Simulation summary

| compound | symmetry | method | result |
|---|---|---|---|
| monoclinic SrV2TeO8 | C2/m | r2SCAN | electron effective mass m* 1.20 m_e |
| monoclinic MnTi2Se4 | C2/m | r2SCAN | bulk modulus 62 GPa |
| orthorhombic yttrium manganite | Pnma | r2SCAN+U shifted to the HSE06 gap | calculated optical absorption onset relative to E_g 0.77 eV; E_onset (direct absorption, α = 10/μm) 2.94 eV; direct-transition absorption coefficient α(589 nm) 0.019 per μm; ideal solar cell efficiency for a 0.5 μm thick absorber with direct absorption only 6.7 % |
| monoclinic Fe7Ge3 | C2/m | r2SCAN | magnetization 1.71 T; P(E_F) -29 % |